When In-substituted polar orthorhombic HfO$_{2}$ with In on 6.25% of cation sites and 1.56% of the O sites vacant to compensate it ((111) thin film under -2% biaxial strain, one quasirandom Hf$_{30}$In$_{2}$O$_{63}$ supercell) is calculated with r2SCAN+rVV10, the calculated density is 10.500 g/cm³ and the effective phonon frequency of the polar modes is 320 cm^-1. We ran r2SCAN+rVV10 on Al$_{0.75}$Sc$_{0.25}$N in the flat-layer P6_3/mmc-type hexagonal structure (planarity imposed), 4.17% of cation sites occupied by Y (fully relaxed, single Al$_{34}$Sc$_{12}$Y$_{2}$N$_{48}$ SQS) and found that its effective coordination number of Al is 4.5, its d$_{mean}$(Al), bond length is 1.973 angstrom, its effective coordination number of Sc is 4.8, its d$_{mean}$(Sc), bond length is 2.109 angstrom, its effective coordination number of Y is 4.9 and its d$_{mean}$(Y), bond length is 2.199 angstrom.